CHGNet 0.3.0 (machine-learned potential) predicts that Ga4BAs5 (space group I-4m2) (-2% uniaxial strain along [100]) has a strain energy per atom of 1.349 meV atom⁻¹ and a σ (uniaxial, tension positive) of -0.983 GPa.
r2SCAN predicts that ScIn3AlN5 (space group R3m) (+3% uniaxial strain along [1-100], other dimensions held) has a softest optical mode frequency at q = 0 (negative if unstable) of 57.38 1/cm.
PET-OMat-S (machine-learned potential) predicts that Ga2AlNP2 (space group Imm2) (at 4 GPa) has an average volume per atom of 16 A^3/atom.
PBEsol predicts that Sc2RuCd2 (space group I4/mmm) has a softest optical mode frequency at q = 0 (negative if unstable) of 83.30 1/cm.
PBEsol predicts that CaSn2 (space group Cmcm) has an average volume per atom of 27 A^3/atom.
PBEsol gives KNa2PO3S (space group Cm) (-1.5% biaxial strain in the (001) plane) an average volume per atom of 16 A^3/atom.
PBEsol predicts that AuPt2Zn (space group I-4m2) (-3% biaxial strain in the (001) plane) has a softest optical mode frequency at q = 0 (negative if unstable) of 86.09 1/cm.
PBEsol+DMFT predicts that MoCl6 (space group P-31m) (at 1 GPa) has a theoretical bandgap energy of 1.0 eV.
PBEsol gives Ru3Pt2Ni (space group P4/mmm) (-0.75% biaxial strain in the (100) plane) a softest optical mode frequency at q = 0 (negative if unstable) of 91.43 1/cm.
PET-MAD-S 1.6 (machine-learned potential) gives CsRbSr2P2 (space group P4mm) a softest optical mode frequency at q = 0 (negative if unstable) of 36.06 1/cm.
r2SCAN predicts that B1 CaTe has a cell parameter a of 6.390 Å, a ρ_calc of 4.269 g/cc, an average nearest-neighbor distance of 3.195 Å and an average bond length from Ca to its 6 closest atoms of 3.195 Å. When it is measured, a = 6.35 Å (NaCl type, 298 K) and the density is 4.33 g/cm³ (B1).
rVV10 predicts that ordered TiS0.25Se1.75 (space group P3m1) has a bulk modulus B_0 of 39 GPa.
PET-OMat-S+D3(BJ) (machine-learned potential) predicts that RbAgS (space group P6_3/mmc) has an average volume per atom of 26 A^3/atom.
vdW-DF2 gives ScFe (space group Pm-3m) a net magnetization of 0.3 μ_B/atom.
optB88-vdW predicts that MgLaGe2 (space group P4/mmm) (remark: without LO-TO splitting) has a highest Γ-point phonon frequency of 197 1/cm.
PET-OMat-S (machine-learned potential) gives HfMo2NbN4 (space group Pmm2) a bulk modulus B_0 of 306 GPa.